[r²SCAN] rhombohedral Li₃CuO₂ (R3̄m, #166): average volume per atom = 9 Å3/atom
[r2SCAN+rVV10] trigonal SrCd₂As₂ (P3̄m1, #164): static dielectric constant ε0 = 19
[isotropic Eliashberg theory in PBEsol] hexagonal Li₂ZnGe (P6₃/mmc, #194): isotropic Migdal–Eliashberg critical temperature = 0.0 K
[r²SCAN] Li2PdPt (R-3m): bulk resistivity at room temperature = 4 μΩ cm
[HSE06] monoclinic TlCa₂SbTe₄ (C2/c, #15): theoretical band gap = 1.5 eV
[PBEsol] trigonal TiReTc (P3̄m1, #164): formation energy per atom = -0.4 eV atom⁻¹
[r²SCAN] monoclinic AgAlP₂S₆ (C2, #5): largest principal effective mass of holes = 2.79 mₑ, VB1–VB2 splitting at the VBM = 0.50 eV, minimum CB to CB+1 separation ΔE_min around the CBM = 0.92 eV, minimum energy spacing between the highest and second-highest valence bands near the band edge = 0.37 eV, in-plane m*h,min (r²SCAN) = 0.52 mₑ, ratio of maximum to minimum in-plane hole effective mass calculated with r2SCAN = 2.7
[HSE06] rutile-type MgH₂: static dielectric constant ε0 = 10
[G₀W₀@r2SCAN] triclinic Sc₂ZrO₅ (P1̄, #2), start: r²SCAN: minimum over k of Ec(k) − Ev(k) in r2SCAN-based G0W0 = 6.09 eV, direct QP gap minus fundamental QP gap (G_0W_0 from r2SCAN) = 0.03 eV
[r²SCAN] V2WOs2Si (P-3m1): crystallographic density Dx = 14.26 g/cm³, E_coh = 6.76 eV atom⁻¹, density of states at the Fermi level = 0.23 per eV per atom
[r2SCAN+rVV10] PdSCl2 (P-1): effective mass of electrons = 1.45 mₑ
[a calculation of effective masses (r2SCAN on HSE06's structure, without spin-orbit coupling)] orthorhombic LiSrSb (Pnma, #62): avg. mh* = 0.36 mₑ, electron DOS mass = 0.63 mₑ, minimum directional electron effective mass = 0.21 mₑ, electron effective mass in the heaviest direction = 1.25 mₑ, splitting between the lowest and next conduction bands at the conduction band minimum = 0.56 eV, DOS effective mass md* for holes = 0.44 mₑ
[r²SCAN] hexagonal HgSn₅ (P6/mmm, #191): average volume per atom = 27 Å3/atom
[r2SCAN+rVV10] orthorhombic AuBr₂Cl (Pnnm, #58): crystallographic density Dx = 5.36 g/cm³, E_coh = 2.24 eV atom⁻¹
[r²SCAN] tetragonal Be₂B (P4/nmm, #129): crystallographic density Dx = 2.12 g/cm³, E_coh = 4.37 eV atom⁻¹, density of states at the Fermi level = 0.169 per eV per atom [experiment: Be2B (cubic, Fm-3m): density 1.89 g/cm³]
[r²SCAN] ReO2 (C2/c): net magnetic moment μ = 0.0 Bohr magnetons per atom